{"formula": "kesterite-type Ag2ZnGeS4", "xc": "r²SCANh", "enthalpy of formation [eV per atom]": -0.52, "measured": "Ag2ZnGeS4 (phase not stated): formation enthalpy = -449.2 kJ/mol (298.15 K, from equilibrium with GeS, GeS2 and ZnS, extrapolated from about 500 K, EMF of galvanic cells)"}
{"formula": "CaSiTeO6", "sg": "P312, trigonal", "case": "temperature: 300", "xc": "DFT-PBEsol", "c-axis lattice thermal conductivity at room temperature (BTE, PBEsol) [W/mK]": 5.47}
{"formula": "Hf2MoGe2", "sg": "P4/mbm, tetragonal", "xc": "r²SCAN, intrinsic part, bands filled at 300 K", "r²SCAN intrinsic SHC for a spin current polarized along its flow direction [ħ/e S/cm]": 81, "r2SCAN SHC [ħ/e S/cm]": -697}
{"formula": "CaFe2Si2", "sg": "I4/mmm", "xc": "revTPSS", "average volume per atom [A^3/atom]": 14.9}
{"formula": "Ho4GaGe3", "sg": "Pmm2, orthorhombic", "xc": "linear response in r²SCAN", "total EPC strength": 0.33}
{"formula": "inverse spinel Zn2SnO4", "sg": "P4122, tetragonal", "case": "temperature: 600, bands: hse06, carriers: holes, doping: 19", "xc": "strained cells' levels (r²SCAN, without spin-orbit coupling)", "hole deformation potential [eV]": 1.8}
{"formula": "Zn2GeO4", "sg": "Imma, orthorhombic", "xc": "hybrid DFT (HSE06)", "HSE06 BTE lattice thermal conductivity κL in the best-conducting direction at room temperature [W/mK]": 13.91}
{"formula": "Pt2Au", "sg": "P-3m1, trigonal", "xc": "the bands' velocities (r²SCAN, with PBEsol's spin-orbit correction)", "plasma frequency (r2SCAN, with any SOC correction) [eV]": 6.07}
{"formula": "Cu3Mg2SbO6", "sg": "R-3c, rhombohedral", "xc": "DFT (r2SCAN)", "κph,a (300 K, r2SCAN BTE) [W/mK]": 14.37, "r2SCAN lattice thermal conductivity κL in the b direction at room temperature from the phonon Boltzmann equation [W/mK]": 14.37, "c-axis lattice thermal conductivity at room temperature from the Boltzmann transport equation with r2SCAN [W/mK]": 17.67, "phonon MFP at 50% of cumulative κL at room temperature from the Boltzmann transport equation with r2SCAN [nm]": 75.7, "average lattice thermal conductivity κL at room temperature without isotope scattering (Boltzmann transport equation, r2SCAN) [W/mK]": 15.79, "Γ_4ph/Γ_total of heat-carrying phonons at room temperature (r2SCAN, BTE) [%]": 13.5}
{"formula": "CdSiAsP", "sg": "I212121", "xc": "r²SCAN+rVV10", "G [GPa]": 38, "Young's modulus [GPa]": 98}
{"formula": "HgBiAs", "sg": "R3m, rhombohedral", "xc": "r²SCAN, for the best-conducting or the mean polarisation", "photon energy at which the interband ε2 reaches 1 for the best-conducting or the mean polarization [eV]": 0.52}
{"formula": "Sc4Co3Al16", "sg": "P4/mmm, tetragonal", "xc": "DFT (r2SCAN)", "largest local moment [Bohr magnetons]": 0.91, "volume magnetization μ0M [T]": 0.04, "Fermi-level spin polarization magnitude [%]": 1, "ferromagnetic stabilization energy relative to the lowest competing magnetic order [meV per magnetic atom]": 8}
{"formula": "Zn5Te4S", "sg": "Imm2, orthorhombic", "xc": "AMSET without the carriers' screening of phonons (r²SCAN's bands fitted to HSE06's, with spin-orbit coupling)", "polar optical phonon (POP) fraction of intrinsic hole scattering at 900 K [%]": 92, "thermoelectric power factor (PF) anisotropy ratio, best/worst axis, with hole doping optimized for the best axis (AMSET, T = 900 K)": 5.1, "maximum p-type power factor along the best axis at 900 K from AMSET [μW/(cm K²)]": 15.3, "electrical conductivity σ computed with AMSET for 10¹⁹ cm⁻³ hole doping at 900 K [S/cm]": 25, "μh (p = 10¹⁹ cm⁻³, 900 K, AMSET) [cm²/(V s)]": 16}
{"formula": "Li3FeV4O12", "sg": "C2, monoclinic", "xc": "HSE06, on the structure from r²SCAN+U", "ion-clamped dielectric constant": 4.30}
{"formula": "Ag2GeO3", "sg": "P212121, orthorhombic", "xc": "hybrid DFT (HSE06)", "calculated Eg^dir [eV]": 1.52, "density [g/cm3]": 6.33, "energy above the lowest-energy combination of other phases [meV/atom]": 8}
{"formula": "Ni4Al3Ge", "sg": "R3, rhombohedral", "xc": "DFT (r2SCAN)", "G [GPa]": 88, "Young's modulus [GPa]": 226}